{"formula": "a-TiO₂(001) (a = anatase), initially bare, with 7.0 O per nm² each replaced by 2 Cl", "case": "reaction O(surface) + 2 HCl(g) → 2 Cl(surface) + H2O(g), in-plane supercell area: 1.28 nm2", "xc": "RPBE//r2SCAN+rVV10", "remark": "not checked against measurements; a rebuilt layer, which a real surface needn't reach; the starting surface has a lower form", "mean reaction energy (from zero up to this coverage) [eV]": -0.57, "mean reaction energy (from 5.5 per nm² up to this coverage) [eV]": 0.18}
{"formula": "HfSiO₄", "sg": "I4₁/amd", "case": "vacancy–P complex (Vac_O–P_Si), charge 0, spin 1/2, about Cs symmetry, nucleus: Hf with 7 O at 2.11 to 2.26 Å, with the most spin", "xc": "r2SCAN on HSE06 geometries", "remark": "hardly checked against measurements for such a metal; this charge is never the stable one; the orbital term is left out, and may be large; the isotropic part lacks core polarization", "isotropic ¹⁷⁷Hf hyperfine coupling a [MHz]": 85.0, "axial ¹⁷⁷Hf hyperfine coupling b (A∥ = a + 2b) [MHz]": 9.04}
{"formula": "GeS₂ in the amorphous state", "case": "reaction Ge-S + NH3 → Ge-NH2 + H-S of one molecule with one Ge-S bond, before reaction, molecule next to a 2.23 Å scissile bond chosen as representative, where the attacked germanium has 4 S ligands and the leaving sulfur binds 2 Ge at 109° to the bond", "xc": "r2SCAN+rVV10", "remark": "a learned potential made the glass", "distance from the attacked Ge to the leaving S [Å]": 2.38, "distance from the attacked Ge to the molecule's N [Å]": 2.05, "distance from the molecule's N to the transferred H [Å]": 1.02, "distance from the leaving S to the transferred H [Å]": 2.61}
{"formula": "Al₂MgO₄", "sg": "Fd-3m", "case": "spinel, (111)[1-10] shear, all other stress components relaxed", "xc": "r²SCAN", "shear modulus (at small strain) [GPa]": 78}